{"formula": "Au(111) on CaTiO3(001) (orthorhombic perovskite structure)", "xc": "r2SCAN+rVV10 with HSE06 band edges", "φ_Bn [eV]": 0.961}
{"formula": "interface between lanthanum and zinc sulfide (110)", "xc": "r2SCAN with HSE06 band edges", "remark": "this method failed a lab check: a barrier's change between two contacts on one III–V crystal; this method failed a lab check: a barrier's change between two nitrides or other such compounds on Si or Ge", "φ_Bn [eV]": 0.827, "φ_Bp [eV]": 2.53}
{"formula": "Fm-3m Ag(111) on P-3m1 CaMg2As2(0001)", "xc": "r2SCAN+rVV10 with HSE06 band edges", "remark": "this method failed a lab check: a barrier's change between two metals on one substrate", "φ_Bn [eV]": 1.11, "φ_Bp [eV]": 0.733}
{"formula": "cubic platinum (111) on a hexagonal cadmium selenide (11-20) substrate, fit 4", "xc": "r2SCAN+rVV10 with HSE06 band edges", "remark": "this method failed a lab check: a barrier's change between two metals on one substrate", "φ_Bn [eV]": -0.198, "φ_Bp [eV]": 1.66, "experiment": "Pt on CdSe: Schottky barrier for electrons = 0.37 eV (300 K, n-type)"}
{"formula": "cubic copper (100) on a cubic copper niobium sulfide (100) substrate", "xc": "r2SCAN+rVV10 with HSE06 band edges", "remark": "this method failed a lab check: a barrier's change between two metals on one substrate", "φ_Bn [eV]": 0.736, "φ_Bp [eV]": 1.84}
{"formula": "amorphous Hf0.5Ta0.5O1.93N0.21 on 4H-SiC", "xc": "r2SCAN with hybrid band edges", "remark": "a learned potential made the glass; this method failed a lab check: barrier for electrons", "conduction band offset (barrier for electrons) [eV]": 0.404}
{"formula": "hexagonal Mn5Ge3 (0001) on a tetragonal hafnium oxide (101) substrate", "xc": "r2SCAN+rVV10 with HSE06 band edges", "remark": "this method failed a lab check: a barrier's change between two metals on one substrate", "φ_Bn [eV]": 1.76, "φ_Bp [eV]": 4.54}
{"formula": "Fm-3m Ag(111) on Pbcn CaNb2O6(100)", "xc": "r2SCAN+rVV10 with HSE06 band edges", "remark": "this method failed a lab check: a barrier's change between two metals on one substrate", "φ_Bn [eV]": 3.21, "φ_Bp [eV]": 2.07}
{"formula": "silver (001) on aluminum fluoride (11−20)", "xc": "r2SCAN+rVV10 with HSE06 band edges", "φ_Bn [eV]": 1.50}
{"formula": "orthorhombic zirconium pentatelluride (010) on a cubic aluminum arsenide (111)A substrate", "xc": "r2SCAN+rVV10 with HSE06 band edges", "remark": "this method failed a lab check: a barrier's change between two metals on one substrate", "φ_Bn [eV]": 0.835, "φ_Bp [eV]": 1.14}
{"formula": "hexagonal aluminum diboride (10-11) on a tetragonal AgYTe2 (101) substrate", "xc": "r2SCAN+rVV10 with HSE06 band edges", "remark": "this method failed a lab check: a barrier's change between two metals on one substrate", "φ_Bn [eV]": 0.546, "φ_Bp [eV]": 0.891}
{"formula": "P213 CoSi(100) on P4/nmm BaHBr(001)", "xc": "r2SCAN+rVV10 with HSE06 band edges", "remark": "this method failed a lab check: a barrier's change between two metals on one substrate", "φ_Bn [eV]": 1.77, "φ_Bp [eV]": 2.31}
{"formula": "cubic iron (111) on a trigonal InSiTe3 (0001) substrate", "xc": "r2SCAN+rVV10 with HSE06 band edges", "remark": "this method failed a lab check: a barrier's change between two metals on one substrate", "φ_Bn [eV]": 0.231, "φ_Bp [eV]": 0.642}
{"formula": "tin (100) on lithium phosphate (110)", "xc": "r2SCAN+rVV10 with HSE06 band edges", "φ_Bn [eV]": 4.75}
{"formula": "Ir(001) on Al2O3(0001) (corundum structure)", "xc": "r2SCAN+rVV10 with HSE06 band edges", "φ_Bn [eV]": 5.54}
{"formula": "Al(111) on LaOCl(001) (matlockite structure)", "xc": "r2SCAN+rVV10 with HSE06 band edges", "φ_Bn [eV]": 1.61}